DFT results

With RPBE, we obtain for the (100) surface of Al3As2Bi (space group I-4m2) (8.3 Å film) a theoretical smallest direct gap of 0.949 eV.